First-principles data

crystal, symmetry, experiment, functional, E_form [eV/atom]
Cd3 S1 Se2, No. 71, -, r²SCAN+rVV10, -0.69
RbMgP, P4/nmm, -, HSE06 hybrid DFT, -0.71
Ir2FeGa, Fm-3m, -, r2SCAN meta-GGA, -0.35
As1 S3 Y3, No. 221, -, r2SCAN meta-GGA, -2.10
Cu2 O4 S1, No. 70, formation enthalpy = -748 kJ/mol (298.15 K), r2SCAN meta-GGA, -0.97
Cd2 Ge1 Li4 O8 Sn1, No. 6, -, r2SCAN meta-GGA, -1.85
Ba2Sr2CdSc2HfO8Te2, I-4m2, -, r2SCAN meta-GGA, -3.06
V₂Fe intermetallic, No. 139, -, r2SCAN meta-GGA, -0.09